Simulation summary

Crystal & System & Theory & Shortest bond between an Mo atom of the adsorbate and an Mo atom of the surface [Å] & d_max(Mo-C) within the adsorbate [Å] & Internal C-C bond length of the adsorbate [Å] \\
\hline
Mo(CH2CHCHCH2) adsorbed on Mo(110) precovered with 8.0 O per nm² & 1.12 nm² cell & rev-vdW-DF2 & 2.49 & 2.32 & 1.42 \\